According to hybrid DFT (HSE06), SrCaMgS3 (C2/c) has a calculated band-gap energy of 3.62 eV. At the PET-OMat-S (machine-learned potential) level, Pb2MgS3 (P-3m1) shows an elastic stiffness constant C$_{44}$ of 41.49 GPa, a ν (Hill average) of 0.280, a longitudinal wave speed c$_{L}$ in a polycrystal of 3.946 km/s, a polycrystalline shear wave velocity of 2.182 km/s and a θ$_{D}$^el of 251.4 K. According to SCAN+rVV10, CPbSiSn (P3m1) has an average volume per atom of 22.0 Å³/atom. At the hybrid DFT (HSE06) level, AgMgY$_{2}$ (P4/mmm) shows an elastic stiffness constant C$_{13}$ of 36.52 GPa, an elastic stiffness constant C$_{33}$ of 70.22 GPa, an elastic stiffness constant C$_{44}$ of 35.52 GPa, a ν (Hill average) of 0.263, a longitudinal wave speed c$_{L}$ in a polycrystal of 4.269 km/s and a polycrystalline shear wave velocity of 2.422 km/s. According to hybrid DFT (HSE06), B32 lithium aluminide (+0.75% isotropic strain within the (110) plane) (remark: doubtful: the k-mesh, or the interpolation on it, may be too coarse) has an electronic DOS in a window of about ±0.2 eV centered on the Fermi energy of 0.125 states/eV per atom. According to DFT (r2SCAN), AlBaGaSe$_{6}$Si (P1) has a mean high-frequency relative permittivity of 5.744 and a directionally averaged long-wavelength refractive index of 2.397. At the DFT (r2SCAN) level, In$_{2}$S (diindium sulfide) (R$\bar{3}$m) (remark: without LO-TO splitting) shows a highest optical phonon frequency at Γ of 190 1/cm. At the DFT (r2SCAN) level, LaCo4Ga (Cmmm) shows a lattice parameter a of 5.021 angstrom, a lattice constant b of 9.281 angstrom, a c lattice constant of 4.000 angstrom, a mass per unit volume of 7.918 g cm⁻³, an average nearest-neighbor distance of 2.525 angstrom and a Ga–neighbour distance averaged over the 8 closest atoms of 2.664 angstrom.